Calculated properties

loss of the cyclic CCHCHCHCH ligand from adsorbed Rh(cyclo-CCHCHCHCH) to the Rh(100) surface, leaving Rh* | r2SCAN+rVV10//rev-vdW-DF2 (remark: the same calculation in rev-vdW-DF2 missed its lab check; an adsorbate's ring lies on the surface, and has nearly left its metal; the saddle has no imaginary mode on a rigid slab) | Ea from the adsorbed reactant: 0.66 eV
(CH3)3CNH2* decomposition to (CH3)3CNH* + H* over Mo(110) in the presence of coadsorbed ethylcyclopentadienyl (EtCp) at 2.3 nm⁻², cell cross-section 1.75 nm^2 | r2SCAN+rVV10//rev-vdW-DF2 (remark: the same calculation in rev-vdW-DF2 missed its lab check on clean surfaces' barriers) | Ea from the adsorbed reactant: 0.77 eV
the reaction SiHCl3* → SiHCl2* + Cl* on Ni/Si-terminated NiSi(111) precovered with 1.9 (Cp) per nm², 1.54 nm² cell | RPBE//rev-vdW-DF2 (remark: the surface itself rearranges; the layer rearranges into a higher form than its reference, and a lower one may exist; a lower path, on which other bonds change too, may exist; the saddle is mainly another motion than the bond's breaking; the reactant is unbound in this method, so this means little) | Ea from the adsorbed reactant: 1.56 eV
decomposition of adsorbed IrO(hfac) to adsorbed IrO and adsorbed hfac on Ir(100), hfac: hexafluoroacetylacetonate | optB88-vdW//rev-vdW-DF2 (remark: the same calculation in rev-vdW-DF2 missed its lab check; the saddle is mainly another motion than the bond's breaking) | Ea from the adsorbed reactant: 0.43 eV
reaction Ru(CH2CHCHCH2)(PhEt)* → Ru(CH2CHCHCH2)* + PhEt* on Ru(0001) precovered with 7.5 H per nm², 1.59 nm² cell, PhEt: ethylbenzene | rev-vdW-DF2 (remark: this method missed its lab check on clean surfaces' barriers; a bond is so stretched that an adsorbate may be little more than its pieces) | Ea from the adsorbed reactant: 0.04 eV
reaction Ru(EtCp)* → Ru(cyclo[C(CH2CH2)CHCHCHCH])* + H* on Al/Ru-terminated RuAl(110) | rev-vdW-DF2 (remark: this method missed its lab check) | Ea from the adsorbed reactant: 0.64 eV
step CH2NCCH* → CHCN* + CH2* on the (001) surface of η2-CuAl (b < c < a) with Al/Cu termination | optB88-vdW//rev-vdW-DF2 (remark: the same calculation in rev-vdW-DF2 missed its lab check) | Ea from the adsorbed reactant: 1.23 eV | Ea,app (from the gas-phase reactant): -2.39 eV